Simulation summary

BaPt4Cd in F-43m, -1% biaxial strain in the (001) plane by r2SCAN+SOC → electronic DOS in a window of about ±0.2 eV centered on the Fermi energy 0.737 states/eV per atom, total energy per atom referenced to zero strain 2.155 meV per atom, average in-plane normal stress (+ tensile, − compressive) -1.791 GPa
Hf2CrRh in P4/mmm by WC → electronic DOS in a window of about ±0.2 eV centered on the Fermi energy 0.664 states/eV per atom, average Fermi velocity 3.360 10⁵ m/s, near-E_F spin polarization -53.71 %, maximum spin magnetic moment on a single atom 1.239 μ_B
InRhTe2 in R-3m by MS1 → electronic DOS in a window of about ±0.2 eV centered on the Fermi energy 0.529 states/eV per atom, average Fermi velocity 5.048 10⁵ m/s
MgHfAg4 in Cmmm, at 6 GPa by GGA-PBEsol → electronic DOS in a window of about ±0.2 eV centered on the Fermi energy 0.385 states/eV per atom
Mg6AlSn in P4/mmm by HSE12 → electronic DOS in a window of about ±0.2 eV centered on the Fermi energy 0.326 states/eV per atom
Ta2Mo3Ni in R-3m, on the lattice of Ta2V3Ni by rSCAN → electronic DOS in a window of about ±0.2 eV centered on the Fermi energy 1.034 states/eV per atom
VNbCN in I4_1md by rSCAN → electronic DOS in a window of about ±0.2 eV centered on the Fermi energy 0.654 states/eV per atom
AgAuIn4 in P4/mmm by r²SCAN → electronic DOS in a window of about ±0.2 eV centered on the Fermi energy 0.358 states/eV per atom, Drude ħω_p (rms average over x, y and z) 7.547 eV, unscreened plasma energy in the basal plane 7.586 eV, unscreened plasma frequency along c 7.469 eV, ρ × λ (directional average) 11.16 10⁻¹⁶ Ω m², in-plane ρ_0 × λ (⊥ c) 11.06 10⁻¹⁶ Ω m²
SrMgAu2In2 in P-3m1 by LDA → electronic DOS in a window of about ±0.2 eV centered on the Fermi energy 0.403 states/eV per atom
Hf4AuN2S in P-6m2 by optB88-vdW → electronic DOS in a window of about ±0.2 eV centered on the Fermi energy 0.409 states/eV per atom
NbWSSe3 in P3m1, at 4 GPa by rVV10 → electronic DOS in a window of about ±0.2 eV centered on the Fermi energy 0.485 states/eV per atom
ordered Sn0.5Ge1.5C in P3m1, -0.8% biaxial strain in the (0001) plane by PBEsol+D3 → electronic DOS in a window of about ±0.2 eV centered on the Fermi energy 0.138 states/eV per atom